DFT results

crystal & space group & system & method & remark & result \\
\hline
hafnium nickel germanide (HfNiGe) & Pnma & (1 0 0) surface plane, 12.9 Å film & r2SCAN & - & density of states within about 0.2 eV of the Fermi level 0.415 states/eV per atom \\
Hf3TiS3Se5 & Pm & sheet, 2 layers & rVV10 & - & electron affinity 5.50 eV \\
Ca-Y-Ag compound Ca2Y4Ag3 & Amm2 & - & PBEsol & - & volume 26.8 Å³/atom \\
Sr2IrAuIn4 & Pm & - & HSE06 & - & volume 25.1 Å³/atom \\
Mg2VI6 & C2/m & sheet, 2 layers & LDA & - & electron affinity 3.62 eV \\
hafnium copper germanide (HfCuGe2) & P4/nmm & (1 0 0) surface plane, 7.5 Å film & vdW-DF3-opt1 & doubtful: it includes the strain energy of another functional's geometry & surface energy 1.89 J/m2 \\
chromium nitride (Cr3N) & P312 & neutral antisite Cr on the N sublattice, 24-atom cell & HSE03 & - & density of states within about 0.4 eV of the Fermi level 0.668 states/eV per atom \\
ordered Hf0.75Ti0.25C & Cmce & - & r2SCAN & - & density of states within about 0.4 eV of the Fermi level 0.208 states/eV per atom; energy of mixing from TiC and HfC in the P63/mmc structure 28.76 meV/atom \\
nickel telluride (NiTe) & R3m & (11-20) surface plane, 5.2 Å film & optB88-vdW & doubtful: it includes the strain energy of another functional's geometry & surface energy 0.70 J/m2 \\
Cd3HgO4 & Pmmm & - & MACE-MPA-0 (machine-learned potential) & doubtful: it includes the strain energy of another functional's geometry & energy of mixing from HgO and CdO in the Pnma structure 46.32 meV/atom \\
NbCo2Al3 & P4/mmm & (110) surface, 6.0 Å film & PBEsol & - & density of states within about 0.2 eV of the Fermi level 0.952 states/eV per atom \\
ordered CdSe0.5Te0.5(0 1 0) surface & Cm & 4.5 Å film & PBEsol & - & electron affinity 3.51 eV \\
lithium thallium lead oxide (LiTlPb2O6) & R3 & In-on-Pb substitution (site 2 of 2), 1 in 8 & PBEsol & - & substitution energy -0.09 eV \\
ordered In0.8Ga0.2P0.6As0.4(1 0 0) surface & Imm2 & 4.1 Å film & r2SCAN & - & ionization energy 5.56 eV \\
Ba-Zn-Bi compound Ba2ZnBi2 & Ibam & - & HSE06 & - & energy of formation -0.91 eV/atom \\
Fr2MoOCl5 & I4mm & - & SOGGA & - & largest spin moment on one atom 0.810 μB \\